{"formula": "Ca2AuN", "sg": "Fm-3m", "xc": "LAK", "me* [m0]": 0.19}